1. Ta$_{2}$P$_{3}$ (tantalum phosphide) in P$\bar{6}$m2: r²SCAN phonon-limited resistivity at 300 K 105.4 μΩ cm
2. HfV$_{2}$WN$_{4}$ (hafnium vanadium tungsten nitride) in Pmm2: GGA-PBEsol (remark: doubtful) phonon-limited resistivity at 300 K 52.3 μΩ cm
3. Ti$_{2}$GeC in R$\bar{3}$m: r²SCAN phonon-limited resistivity at 300 K 38.9 μΩ cm; vs experiment: Ti2GeC (MAX phase): resistivity = 30 μΩ cm (300 K, residual resistivity ratio 3.2)
4. YMo$_{2}$Si$_{2}$C in P4/mmm: GGA-PBEsol phonon-limited resistivity at 300 K 50.8 μΩ cm
5. W2Nb in Cmmm, on the lattice of W2Mo: r²SCAN phonon-limited resistivity at 300 K 3.6 μΩ cm
6. Nb$_{4}$ZnGeC$_{2}$ in P$\bar{6}$m2, in the Nb$_{4}$AlGeC$_{2}$ lattice: r²SCAN phonon-limited resistivity at 300 K 79.2 μΩ cm
7. V$_{6}$IrGe (vanadium iridium germanide) in Pm$\bar{3}$: GGA-PBEsol (remark: doubtful) phonon-limited resistivity at 300 K 101.2 μΩ cm
8. Zr5TaC2N4 in P-6m2: GGA-PBEsol phonon-limited resistivity at 300 K 24.1 μΩ cm
9. Sr-Ag-Cu compound SrAg$_{2}$Cu in R3m: r²SCAN phonon-limited resistivity at 300 K 12.2 μΩ cm
10. Hf$_{2}$BSe MAX phase, in the Hf$_{2}$CSe lattice: r²SCAN phonon-limited resistivity at 300 K 23.1 μΩ cm
11. Ca$_{2}$ZnSi (calcium zinc silicide) in Amm2: GGA-PBEsol phonon-limited resistivity at 300 K 33.8 μΩ cm
12. Rh-Sn compound RhSn$_{2}$ in I4/mcm: r²SCAN phonon-limited resistivity at 300 K 18.6 μΩ cm
13. Ta-Ru compound Ta$_{2}$Ru in I4/mmm: GGA-PBEsol phonon-limited resistivity at 300 K 50.8 μΩ cm
14. YB2C2 in I4/mcm: r²SCAN phonon-limited resistivity at 300 K 14.9 μΩ cm
15. Hf-Ta-Mo-Ru compound HfTaMoRu in P4mm: r²SCAN phonon-limited resistivity at 300 K 16.0 μΩ cm
16. YTaB4 in P6/mmm: r²SCAN phonon-limited resistivity at 300 K 8.2 μΩ cm
17. ZrV in P4/nmm: GGA-PBEsol phonon-limited resistivity at 300 K 42.1 μΩ cm
18. Ta$_{3}$Ti$_{3}$N$_{4}$ (tantalum titanium nitride) in P4mm, in the Ta$_{3}$W$_{3}$N$_{4}$ lattice: r²SCAN phonon-limited resistivity at 300 K 44.3 μΩ cm
19. Zn-Rh-Ni compound Zn$_{4}$RhNi in I4/mmm: GGA-PBEsol phonon-limited resistivity at 300 K 8.3 μΩ cm
20. Pt-Pd-Cu compound PtPd$_{6}$Cu in Fm$\bar{3}$m: GGA-PBEsol phonon-limited resistivity at 300 K 8.8 μΩ cm
21. Sc$_{3}$ZnIn$_{3}$Si$_{2}$ (scandium zinc indium silicide) in P$\bar{6}$2m: GGA-PBEsol phonon-limited resistivity at 300 K 54.9 μΩ cm
22. Sc3ZrAs2 in P-4m2: r²SCAN phonon-limited resistivity at 300 K 49.1 μΩ cm
23. Y-Ag-Ga compound Y$_{2}$AgGa in P4/mmm: r²SCAN phonon-limited resistivity at 300 K 31.1 μΩ cm
24. Zr-Ga-Al compound ZrGa$_{2}$Al in I$\bar{4}$m2: GGA-PBEsol phonon-limited resistivity at 300 K 12.5 μΩ cm